{"formula": "CH3Br adsorbed on Si-terminated C49-TiSi2(021) (axes a < c < b)", "xc": "rev-vdW-DF2", "smallest bond length between Br of the adsorbate and Ti of the surface [Å]": 2.80, "carbon–hydrogen bond length in the adsorbate [Å]": 1.09, "carbon–bromine bond length in the adsorbate [Å]": 2.02}
{"formula": "atomic H adsorbed on Al/Ni-terminated NiAl(110) precovered with 12.8 Al per nm²", "case": "0.94 nm² surface supercell", "xc": "r²SCAN+rVV10//rev-vdW-DF2", "remark": "the same calculation in rev-vdW-DF2 missed its lab check on clean surfaces", "formation energy relative to H₂(g) [eV]": -0.15, "ΔE_ads relative to the clean surface (positive = weaker adsorption) [eV]": 0.30}
{"formula": "wz-GaN:Zn,Ta with 8.33% Zn and 4.17% Ta as percentages of all cation sites", "case": "fully relaxed Ga₄₂Zn₄Ta₂N₄₈ supercell, one special quasi-random structure", "xc": "LDA", "remark": "not checked against measurements", "static dielectric constant perpendicular to c at fixed strain": 10.29, "static dielectric constant along c at fixed strain": 11.41}
{"formula": "loss of one H atom from adsorbed CH₃CH₂CH₂ to the surface, forming CH₃CHCH₂* and H*, on Al-terminated RuAl(100)", "xc": "r²SCAN+rVV10//rev-vdW-DF2", "remark": "not checked against measurements", "surface reaction energy ΔE, each adsorbate in its own cell [eV]": 0.73}